First-principles data

Si(111) with a full layer of H, one on each top Si atom, etch step (*Si)GeI3 + I2(g) → *SiI + GeI4(g) (I2 breaking the last Ge-Si back bond), 1.15 nm² slab cell; r²SCAN+rVV10; reaction ZPE change, ΔZPE_rxn (separated products minus separated reactants) 0.01 eV